Simulation summary

formula; symmetry; case; functional; remark; highest zone-center phonon [cm⁻¹]
HfPdCuGa2; I-4m2; -; PET-OMat-S (machine-learned potential); without LO-TO splitting; 277
W4S5Se3; P3m1; P = 1 GPa; rVV10; without LO-TO splitting; 413